Computed values

We ran r2SCAN+rVV10 on KPb4Sn10MoTe16 (space group P4/mmm) (remark: the magnetic order is undecided) and found that its magnetic moment is 0.09 μB/atom.

We ran HSE06 hybrid DFT on AgZn2InS4 (space group Pmn21) and found that its magnetic moment is 0.00 μB/atom.